Al3Sc [Pm-3m], randomly placed interstitial H atoms, 2.9 per 100 lattice sites, begun on the site that a DFT search chose by DFT-PBEsol (remark: the interstitials may not be on their most stable site) -> calculated density 3.08 g/cc, volume change relative to the perfect crystal with the same number of lattice sites (uncertainty at least 0.5 percentage points) 0.1 %
gas-phase dissociative electron attachment e⁻ + Mo(NtBu)(NH2) → Mo(NtBu) + NH2⁻ by PBE0-D3(BJ)//ωB97X-D3(BJ) (remark: not checked against measurements; a ground state's spin is unsure) -> 0 K thermochemical threshold energy 3.65 eV